At the hybrid DFT (HSE06) level, Sb-site Al (AlSb) in tin antimonide SnSb3 in R-3m (1 in 24) shows a ΔE_sub of 0.64 eV. According to DFT-PBEsol, a (110) film of Ta3W (about 9 Å thick, with V for the outermost W) has a D(E) averaged from about 0.2 eV below to about 0.2 eV above EF of 1.191 states/eV per atom.